## SnPbSeTe [Pmm2], V_Sn^0 defect (next to 4 Se and 2 Te), 32-atom cell, chemical potentials of the pure elements
PBEsol results
defect formation enthalpy ΔHf: 1.2 eV

## In3Rh2Ti3 [P-62m], Ti_In^0 defect, 24-atom cell, chemical potentials of the pure elements
r2SCAN+SOC results
defect formation enthalpy ΔHf: 0.9 eV

## Ga3In4P2As5 [R3m], V_In^0 defect (site 3 of 4), 42-atom cell, chemical potentials of the pure elements
SCAN+rVV10 results
remark: doubtful: it includes the strain energy of another functional's geometry
defect formation enthalpy ΔHf: 3.1 eV

## Ga4In4Se7Te [P1], Te_In^0 defect (site 4 of 4), 32-atom cell, chemical potentials of the pure elements
rVV10 results
defect formation enthalpy ΔHf: 2.1 eV

## Ca2Pt3Cu [R-3m], neutral Cu vacancy, 24-atom cell, from the pure elements
LDA results
defect formation enthalpy ΔHf: 1.4 eV

## ZnNi4Y2As3 [P-4m2], V_Ni^0 defect (site 2 of 3), 30-atom cell, chemical potentials of the pure elements
MACE-MPA-0 (machine-learned potential) results
defect formation enthalpy ΔHf: 0.6 eV

## Rh3Ti2Mg [P4/mmm], V_Rh^0 defect (next to 4 Mg, 6 Rh and 4 Ti), 24-atom cell, chemical potentials of the pure elements
PBEsol results
defect formation enthalpy ΔHf: 2.4 eV

## Sn3Si4C3 [P1], O_i^0 defect, 30-atom cell, chemical potentials of the pure elements
AM05 results
remark: doubtful: it includes the strain energy of another functional's geometry
defect formation enthalpy ΔHf: -2.5 eV

## PtRu6Ta5 [C2/m], V_Ta^0 defect (site 2 of 3), 24-atom cell, chemical potentials of the pure elements
r2SCAN results
defect formation enthalpy ΔHf: 3.2 eV

## RhMo2V3 [P4/mmm], Va_Mo^0 defect, 24-atom cell, chemical potentials of the pure elements
HSE06 results
remark: doubtful: it includes the strain energy of another functional's geometry
defect formation enthalpy ΔHf: 3.5 eV

## Ga3NiPt4Sr2 [P-4m2], V_Ga^0 defect (5-fold site), 30-atom cell, chemical potentials of the pure elements
N12 results
remark: doubtful: it includes the strain energy of another functional's geometry
defect formation enthalpy ΔHf: 1.8 eV

## SbTeCl, Te_Cl^0 defect in a sheet, 36-atom cell, chemical potentials of the pure elements
LDA results
remark: doubtful: it includes the strain energy of another functional's geometry
defect formation enthalpy ΔHf: 2.1 eV

## Si3CGe2 [Imm2], C_i^0 defect, 30-atom cell, chemical potentials of the pure elements
PET-OMat-S (machine-learned potential) results
defect formation enthalpy ΔHf: 1.6 eV

## BaPdP [P-6m2], neutral P vacancy, 24-atom cell, from the pure elements
r2SCAN+SOC results
remark: doubtful
defect formation enthalpy ΔHf: 2.3 eV

## Ir4TiLa2P3 [P-4m2], Ar_i^0 defect, 30-atom cell, chemical potentials of the pure elements
SevenNet-0 (machine-learned potential) results
defect formation enthalpy ΔHf: 3.3 eV

## VTi3Te8 [R-3m], N_i^0 defect, 24-atom cell, chemical potentials of the pure elements
r2SCAN+D3(BJ) results
defect formation enthalpy ΔHf: 0.4 eV

## Al2GaInSb4 [Amm2], V_Sb^0 defect (site 2 of 6), 32-atom cell, chemical potentials of the pure elements
LDA results
remark: doubtful: it includes the strain energy of another functional's geometry
defect formation enthalpy ΔHf: 3.2 eV

## ordered Ge0.2Si0.8O2 [F222], Ge_Si^0 defect, 30-atom cell, chemical potentials of the pure elements
PBEsol results
remark: doubtful: it relaxed to a cell whose proportions differ from the given one's by over 8%
defect formation enthalpy ΔHf: 3.5 eV

## Zn2ScGe [P4/mmm], H_i^0 defect, 32-atom cell, chemical potentials of the pure elements
PBEsol results
remark: doubtful
defect formation enthalpy ΔHf: 0.2 eV

## Ga2InAs3 [P-4m2], Ga_As^0 defect (site 2 of 3), 24-atom cell, chemical potentials of the pure elements
PET-OMat-S (machine-learned potential) results
defect formation enthalpy ΔHf: 1.6 eV

## Co8WNb2Ta [P3m1], V_Nb^0 defect (next to 12 Co, 1 Nb and 3 Ta), 36-atom cell, chemical potentials of the pure elements
r2SCAN results
remark: doubtful: the cells may be in different spin or electronic states, so their differences needn't come from the stated change
defect formation enthalpy ΔHf: -0.9 eV

## AlLuO3 [Imma], V_O^0 defect (3-fold site), 40-atom cell, chemical potentials of the pure elements
optB88-vdW results
remark: doubtful: it includes the strain energy of another functional's geometry
defect formation enthalpy ΔHf: 7.1 eV

## ordered Sn0.25Ge0.75 [C2/m], V_Ge^0 defect (site 3 of 6), Sn-rich limit, 32-atom supercell
WC results
remark: doubtful: it includes the strain energy of another functional's geometry
defect formation enthalpy ΔHf: 1.9 eV

## PtScMg [Pnma], V_Pt^0 defect, 24-atom cell, chemical potentials of the pure elements
PBEsol results
defect formation enthalpy ΔHf: 2.9 eV